Within EAM (force field), the (11-20) surface of Fe4Ni3 (R3m) (4.9 Å film) is found to have a surface energy σ of 1.82 J m⁻².
Ca3IrO6 (R-3) was studied in MACE-MPA-0 (machine-learned potential), where its average volume per atom equals 14.2 Å3/atom.
Within HSE12s, a (100) film of BaPtGa3 (about 11 Å thick, with Ge for the outermost Ga) is found to have an E_vac − EF of 3.74 eV.
Within r2SCAN, Ru substituting for Ga in zinc-blende GaSb (F-43m) (1 in 16) is found to have a calculated ε(lowest unoccupied) − ε(highest occupied) of 0.000 eV.
Within HSE03, a (1 0 0)-oriented BaSe2S surface (P-421m) (10.6 Å film) is found to have a calculated Eg (direct) of 1.806 eV.
Within PBEsol, a substitutional silver impurity at the iridium site (Ag_{Ir}) (site 2 of 2) in MoIr2 (Pnma) (1 in 16) is found to have a substitution energy E_sub of 2.14 eV.
The (100) surface of Hg4ZnS5 (I-4m2) (6.1 Å film) was studied in HSE12, where its calculated Eg (direct) equals 2.179 eV.
Within r2SCAN, a substitutional titanium impurity at the zirconium site (Ti_{Zr}) (7-fold site) in Zr5Sn4 (P63/mcm) (1 in 20) is found to have a unit-cell edge length a of 8.788 Å, a lattice parameter c of 5.963 Å, an average distance from the dopant site to its 7 nearest neighbors of 2.950 Å and a ΔV_atom/V_atom of -0.676 %.